Simulation summary

Experimentally, O2 (α, C2/m) at ambient pressure has a density of 1538 kg/m³. When α-O in C2/m (at 4.5 GPa) is calculated with HSE06+D3, the lattice constant a is 5.312 Å, the lattice constant b is 3.024 Å, the lattice constant c is 3.922 Å, the density is 2.002 g/cm³, the mean distance to the nearest neighbour is 1.207 Å and the shortest distance from O to its first shell of neighbours is 1.207 Å.

When Y2Ir6Al3B in P-6m2 is calculated with r2SCAN, the lattice constant a is 5.562 Å, the lattice constant c is 7.204 Å, the density is 12.24 g/cm³ and the mean distance to the nearest neighbour is 2.482 Å.